Simulation summary

1. corundum (Al2O3), substitutional barium impurity at the aluminum site: DD-RSH-CAM (remark: a lower state may be missing; this method missed its lab check on levels) ZPL position for electron capture by a center of charge 0 7.07 eV, lattice reorganization energy λ (e⁻ capture, initial q = 0) 1.41 eV, ⟨ħω⟩ (e⁻ capture, initial q = 0) 90 meV, HR factor S, lower limit (e⁻ capture, charge state 0) 15.7, classical ΔE_b for nonradiative electron capture at charge 0 5.65 eV, emission peak energy for radiative electron capture in charge state 0 5.65 eV